Simulation summary

r2SCAN predicts that an In atom (bonded to 6 O; to 5 O without the defect; 1.99 Å from the defect) at an O vacancy (charge +2; the missing O was bonded to 2 In and 1 Zn; nearest metals In at 2.0 Å, In at 2.1 Å, Zn at 2.3 Å, Ga at 3.1 Å and Zn at 3.2 Å) in amorphous InGaZnO4 of low density (5.24 g/cm³) (remark: such values missed their lab check, which had only other elements; a learned potential made the glass; includes a lasting rearrangement of the glass) has a ¹¹⁵In nuclear quadrupole coupling constant (C_Q) of 342 MHz and a quadrupole asymmetry parameter η of 0.60.